Simulation summary

When GaN with an amorphous Er2Si2O7 overlayer is calculated with dielectric-dependent PBE0 (remark: a learned potential made the glass; 4f levels left out), the calculated Eg of the dielectric is 7.301 eV.
When the SrSnO3/SrZrxSn1−xO3 (x = 0.5) heterojunction, (001) orientation, at the in-plane lattice constant of SrSnO3 is calculated with a dielectric-dependent hybrid with spin–orbit coupling, the hole barrier from SrSnO3 into SrZr0.5Sn0.5O3 is 0.054 eV, the calculated bandgap of SrSnO3 is 4.281 eV and the calculated bandgap of SrZr0.5Sn0.5O3 is 6.819 eV.
When tetragonal WO3(001)/cubic KF(100) is calculated with r²SCAN+rVV10, the work of separation (WoS) is 0.13 J/m2, the minimum distance across the interface d_min is 3.07 Å and the interfacial dipole energy is 0.32 eV.
We ran r²SCAN with HSE06 band edges on crystalline VC/amorphous Al2O3, with 4.5 interfacial O atoms per nm² (remark: a learned potential made the glass; doubtful) and found that its hole barrier height is 4.43 eV.
When tetragonal CuInSe2(110) deposited on tetragonal AlInP2(100) [zincblende (110)] is calculated with DFT-HSE06 (remark: not checked against measurements), the hole barrier from CuInSe2 into AlInP2 is 0.30 eV and the electron barrier from AlInP2 into CuInSe2 is -1.14 eV.
We ran DFT-HSE06 on PbSe (Fm-3m, cubic) and found that its electronic band gap calculated with SOC is 0.31 eV. Experiment gives it a band gap of 0.28 eV (300 K).
When TcSi on amorphous Al2O3 is calculated with DFT-r2SCAN (remark: a learned potential made the glass), the work function of the separated electrode is 4.531 eV and the work of separation with slabs frozen at the interface geometry is 1.090 J/m2.
When 4H-SiC with an amorphous Ti0.6La0.4O1.8 overlayer is calculated with DFT-r2SCAN (remark: a learned potential made the glass), the insulator density is 4.692 g cm⁻³ and the insulator ε∞ is 4.375.
We ran DFT-r2SCAN on ScGa3/InGaAs2(001) and found that its γ_int is 0.19 J/m2.
We ran r²SCAN+rVV10 with HSE06 band edges on P63/m Si3N4(10-10) on I-42d CuInS2(110) and found that its hole barrier from Si3N4 into CuInS2 is -1.18 eV and its electron barrier from CuInS2 into Si3N4 is 3.42 eV.
We ran r²SCAN+rVV10 on tetragonal FePt(001)/orthorhombic SrNbO3(010) and found that its work of separation (WoS) is 3.46 J/m2, its minimum distance across the interface d_min is 2.00 Å and its Φ(FePt) − Φ(SrNbO3) is 2.16 eV.
When monoclinic Ga2O3(100)/orthorhombic Li2PdO2(001) is calculated with r²SCAN+rVV10, the work of separation (WoS) is 1.14 J/m2, the minimum distance across the interface d_min is 1.85 Å and the interfacial dipole energy is 1.52 eV.
We ran r²SCAN+rVV10 with HSE06 band edges on triclinic Te3SeO8(001) deposited on orthorhombic BaBr2(101) and found that its hole barrier from Te3SeO8 into BaBr2 is 0.21 eV and its electron barrier from BaBr2 into Te3SeO8 is -1.07 eV.
When Ge impurity on the Ga site at the Pd(001)/GaAs(001) interface (1.56×10¹⁴ atoms/cm²) is calculated with DFT-r2SCAN (remark: an idealized interface; this method failed its lab check on Si and Ge), the electron Schottky barrier height shift, doped minus undoped is -0.04 eV.
We ran r²SCAN+rVV10 with HSE06 band edges on P-3m1 PtSe2(0001) on P63/mmc LaSeF(0001) (remark: this method failed a lab check: a barrier's change between two metals on one substrate) and found that its electron barrier height is 2.26 eV and its hole barrier height is 0.19 eV.
We ran r²SCAN+rVV10 on rhombohedral SrSn2As2(0001)/rhombohedral ZrCl2(0001) (remark: this method failed a lab check: work of separation) and found that its work of separation (WoS) is 0.21 J/m2.
We ran r²SCAN+rVV10 with HSE06 band edges on trigonal Te(10-10) contacted by cubic ScSb(100) (remark: this method failed a lab check: a barrier's change between two metals on one substrate) and found that its electron barrier height is 0.45 eV and its hole barrier height is -0.04 eV.
We ran DFT-r2SCAN on Ga in place of Ge at the interface of GeO2 on Ge(111) (1.79×10¹⁴ per cm²) (remark: energies inside the insulator are largely the cost of charging the slab; an idealized interface; this method failed its lab check) and found that its relative energy E_rel on an interior Ge lattice site (main interface site taken as zero) is 0.22 eV, its energy at the substitutional site in the sixth Ge atomic layer relative to the main interface site is 0.19 eV, its energy for Ge-site substitution in the third atomic layer of Ge with respect to the main interfacial site is 0.11 eV, its substitutional impurity energy in the first atomic plane of germanium, referenced to the principal interfacial site is 0.00 eV and its ΔE (substituting for Ge in bulk GeO2, relative to the main interface site) is 1.46 eV.
When the CuZn(110)/La2O3(0001) interface is calculated with r²SCAN+rVV10 (remark: this method failed a lab check: a work of adhesion's change between two substrates), the interfacial cleavage energy is 0.81 J/m2, the adhesion work (no more than twice the surface energy of the metal) is 0.81 J/m2 and the contact angle is 120 degrees.
We ran a dielectric-dependent hybrid with spin–orbit coupling on β-Al0.75Ga1.25O3/β-Al1.25In0.25Ga0.5O3 on β-Al1.25In0.25Ga0.5O3(001) and found that its electron barrier from β-Al0.75Ga1.25O3 into β-Al1.25In0.25Ga0.5O3 is -0.014 eV, its calculated bandgap of β-Al0.75Ga1.25O3 is 5.865 eV and its calculated bandgap of β-Al1.25In0.25Ga0.5O3 is 5.997 eV.
When cubic GeTe(111) contacted by hexagonal Hf5Al3N(0001) is calculated with r²SCAN+rVV10 with HSE06 band edges (remark: this method failed a lab check: a barrier's change between two metals on one substrate), the electron barrier height is 0.11 eV and the hole barrier height is 0.17 eV.
We ran r²SCAN+rVV10 on cubic SrTe(100)/monoclinic Y2MoO6(100) and found that its work of separation (WoS) is 0.89 J/m2, its minimum distance across the interface d_min is 2.43 Å and its interfacial dipole energy is -0.18 eV.
We ran DFT-r2SCAN on TiGe2/diamond(111) and found that its γ_int is 1.85 J/m2.
We ran r²SCAN+rVV10 on cubic TaC(100)/rhombohedral Bi2Te3(0001) (remark: this method failed a lab check: work of separation) and found that its work of separation (WoS) is 0.59 J/m2.